According to DFT-LDA, InGa$_{5}$P$_{3}$As$_{3}$ (P3m1) has a calculated E$_{gap}$ (HOMO-LUMO) of 0.148 eV. According to vdW-DF, a V$_{\mathrm{P}}^{0}$ center (site 1 of 3) in Ga$_{4}$Al$_{2}$N$_{3}$P$_{3}$ (R3) (periodic cell with 24 atoms) has a calculated E$_{gap}$ (HOMO-LUMO) of 0.000 eV. At the HSE06 hybrid DFT level, Mg substituting for In (site 2 of 2) in In2Ga6AsSb7 (P1) (1 in 6) shows a calculated E$_{gap}$ (HOMO-LUMO) of 0.000 eV. At the HSE06+D3(BJ) level, a S$_{\mathrm{Cl}}$ center (site 1 of 3) in Zr$_{2}$BrCl$_{5}$ (Amm2) (1 in every 20 substituted) (remark: doubtful: a missing or small moment may come from starting with too little spin, or none) shows a calculated E$_{gap}$ (HOMO-LUMO) of 0.000 eV. According to DFT (PBEsol), Cu2Ti3O8 (C2/m) (remark: not the ground state) has a calculated E$_{gap}$ (HOMO-LUMO) of 0.018 eV. At the rev-vdW-DF2 level, Sn substituting for Sb (next to 3 Hf and 2 Mo) in HfMoSb4 (Cm) (1 in 32) shows a calculated E$_{gap}$ (HOMO-LUMO) of 0.000 eV. At the r²SCAN+D3(BJ) level, a V$_{\mathrm{H}}^{0}$ center (site 1 of 2) in HfSeH$_{2}$ (R3m) (periodic cell with 32 atoms) (remark: doubtful: the moment doesn't fit the electron count, so bands are partly filled on this k-mesh) shows a calculated E$_{gap}$ (HOMO-LUMO) of 0.000 eV. According to DFT-LDA, RbSO4F (P-1) has a calculated E$_{gap}$ (HOMO-LUMO) of 2.716 eV. According to HSE06+D3(BJ), Sn substituting for In (site 3 of 8) in In4S3Se3 (Pm) (1 in 16) has a calculated E$_{gap}$ (HOMO-LUMO) of 0.000 eV. At the HSE06 hybrid DFT level, a S$_{\mathrm{P}}$ center in In$_{4}$N$_{2}$PAs (P$\bar{4}$2m) (1 in every 4 substituted) shows a calculated E$_{gap}$ (HOMO-LUMO) of 0.000 eV. At the HSE06 hybrid DFT level, Ge substituting for Sn in Ba2ZnSn (P21/m) (1 in 8) shows a calculated E$_{gap}$ (HOMO-LUMO) of 0.000 eV. At the DD-r²SCANH level, Sb substituting for Se in CdZnSe2 (I-42d) (1 in 16) shows a calculated E$_{gap}$ (HOMO-LUMO) of 0.000 eV and a largest on-site spin moment of 0.286 μB. According to WC, Pd substituting for In in wurtzite InSb (P63mc) (25% Pd) has a calculated E$_{gap}$ (HOMO-LUMO) of 0.000 eV. According to DFT (PBEsol), AgInSeO$_{5}$ (C2/c) has a calculated E$_{gap}$ (HOMO-LUMO) of 0.384 eV. According to WC, a P$_{\mathrm{As}}$ center (site 6 of 6) in In$_{6}$AlAs$_{6}$Sb (R3m) (5.56% P doping) has a calculated E$_{gap}$ (HOMO-LUMO) of 0.000 eV. According to AM05, Ga$_{4}$Al$_{2}$P$_{3}$Sb$_{3}$ (P3m1) has a calculated E$_{gap}$ (HOMO-LUMO) of 0.000 eV. According to optPBE-vdW, a Bi$_{\mathrm{Te}}^{0}$ center (site 3 of 4) in MnBi$_{2}$Te$_{4}$ (P$\bar{1}$) (periodic cell with 28 atoms) (remark: not the ground state) has a calculated E$_{gap}$ (HOMO-LUMO) of 0.000 eV. At the HSE06 hybrid DFT level, a V$_{\mathrm{Sb}}^{0}$ center (site 5 of 8) in In$_{4}$GaAl$_{3}$Sb$_{8}$ (P1) (periodic cell with 32 atoms) shows a calculated E$_{gap}$ (HOMO-LUMO) of 0.000 eV. At the DFT-LDA level, Ge substituting for As (site 1 of 4) in Ga8As5Sb3 (Pmm2) (1 in 10) shows a calculated E$_{gap}$ (HOMO-LUMO) of 0.000 eV. At the HSE06 hybrid DFT level, a neutral Sn-on-Cd antisite in K2CdSn (Cmcm) (32-atom cell) (remark: doubtful: the moment doesn't fit the electron count, so bands are partly filled on this k-mesh) shows a calculated E$_{gap}$ (HOMO-LUMO) of 0.000 eV, a cell spin magnetic moment of 1.002 μB and a largest on-site spin moment of 0.141 μB. According to PBEsol+SOC, a Co$_{\mathrm{Al}}$ center in chalcopyrite silver aluminum diselenide (25% Co doping) (remark: doubtful: the moment doesn't fit the electron count, so bands are partly filled on this k-mesh) has a calculated E$_{gap}$ (HOMO-LUMO) of 0.000 eV. According to r²SCAN-L, a N$_{\mathrm{O}}$ center (site 2 of 2) in Sc$_{2}$VAlO$_{6}$ (R3) (4.17% N doping) has a calculated E$_{gap}$ (HOMO-LUMO) of 0.545 eV. At the HSE06 hybrid DFT level, Sr$_{2}$HgPBi (P2$_{1}$/m) shows a calculated E$_{gap}$ (HOMO-LUMO) of 0.192 eV. According to DFT (PBEsol), B substituting for Ga in In2GaAlSb4 (P-4m2) (1 in 4) has a calculated E$_{gap}$ (HOMO-LUMO) of 0.000 eV.